First-principles data

MgZn5O6 [C222] (-1.6% biaxial strain in the (010) plane) was studied in vdW-DF-cx, where its direction-averaged hole mass m<sub>h</sub> (harmonic mean) equals 0.577 m_e.

Within DFT-PBEsol, orthorhombic VSc<sub>2</sub>PO<sub>8</sub> [No. 38] (remark: doubtful) is found to have a direction-averaged hole mass m<sub>h</sub> (harmonic mean) of 1.730 m_e.

Within DFT-r2SCAN, tetragonal Sc<sub>2</sub>MgSiN<sub>4</sub> [No. 121] is found to have a direction-averaged hole mass m<sub>h</sub> (harmonic mean) of 2.820 m_e, a Hill-averaged shear modulus G<sub>H</sub> of 58.76 GPa, a modulus of elasticity (Hill average) of 157.0 GPa, an elastic stiffness c11 of 216.9 GPa and an elastic stiffness c12 of 123.9 GPa.

tetragonal TiZrHf<sub>2</sub>O<sub>8</sub> [No. 111] ((001) in-plane biaxial strain of -1%) was studied in DFT-PBEsol (remark: doubtful), where its direction-averaged hole mass m<sub>h</sub> (harmonic mean) equals 2.348 m_e.

trigonal PtHf<sub>3</sub>S<sub>6</sub>Se<sub>2</sub> [No. 156] was studied in r2SCAN+rVV10, where its direction-averaged hole mass m<sub>h</sub> (harmonic mean) equals 2.001 m_e.

Within DFT-r2SCAN, tetragonal Li<sub>5</sub>PSe [No. 123] (remark: doubtful) is found to have a direction-averaged hole mass m<sub>h</sub> (harmonic mean) of 0.479 m_e.

monoclinic C<sub>7</sub>H<sub>8</sub>N<sub>4</sub>Te [No. 4] (under an applied pressure of 3 GPa) was studied in r2SCAN+D3(BJ) (remark: doubtful: the cell isn't fully relaxed), where its direction-averaged hole mass m<sub>h</sub> (harmonic mean) equals 1.570 m_e.

Within vdW-DF2, monoclinic C<sub>7</sub>H<sub>3</sub>F<sub>2</sub>As [No. 11] (under an applied pressure of 4 GPa) is found to have a direction-averaged hole mass m<sub>h</sub> (harmonic mean) of 2.172 m_e.

rhombohedral Al<sub>2</sub>In<sub>3</sub>P<sub>4</sub>As [No. 160] was studied in LAK, where its direction-averaged hole mass m<sub>h</sub> (harmonic mean) equals 0.295 m_e.

hexagonal lanthanum oxide [No. 164] (sheared by +3.6% between the [0001] and [1-100] axes) was studied in DFT-r2SCAN (remark: doubtful), where its direction-averaged hole mass m<sub>h</sub> (harmonic mean) equals 1.627 m_e.

Within DFT-PBEsol, monoclinic Au<sub>2</sub>AgCsSe<sub>2</sub> [No. 15] is found to have a direction-averaged hole mass m<sub>h</sub> (harmonic mean) of 0.420 m_e and a total energy with respect to the C2/m configuration with 67% unlike-atom pairs of 1.493 meV per atom.

monoclinic ordered PbSe<sub>0.5</sub>Te<sub>0.5</sub> [No. 8] was studied in rev-vdW-DF2, where its direction-averaged hole mass m<sub>h</sub> (harmonic mean) equals 0.180 m_e and its median energy of optical excitations equals 2.216 eV.

cubic cesium silver bismuth bromide ((001) in-plane biaxial strain of +1.2%) was studied in DFT-PBEsol, where its direction-averaged hole mass m<sub>h</sub> (harmonic mean) equals 0.332 m_e, its E<sub>strain</sub> equals 1.380 meV per atom and its average in-plane normal stress (+ tensile, − compressive) equals 0.536 GPa.

rhombohedral Zn<sub>6</sub>BeTe<sub>7</sub> [No. 146] was studied in DFT-PBEsol, where its direction-averaged hole mass m<sub>h</sub> (harmonic mean) equals 0.212 m_e, its Hill-averaged shear modulus G<sub>H</sub> equals 26.25 GPa, its modulus of elasticity (Hill average) equals 67.46 GPa, its elastic stiffness c11 equals 92.62 GPa and its elastic stiffness c12 equals 34.89 GPa.

rhombohedral AuSr<sub>2</sub>P [No. 160] (using the Ba<sub>2</sub>AuP cell parameters) was studied in N12 (remark: doubtful), where its direction-averaged hole mass m<sub>h</sub> (harmonic mean) equals 1.709 m_e.

Within HSE06+D3, monoclinic Si<sub>2</sub>H<sub>8</sub>N<sub>2</sub> [No. 14] (remark: doubtful) is found to have a direction-averaged hole mass m<sub>h</sub> (harmonic mean) of 4.464 m_e.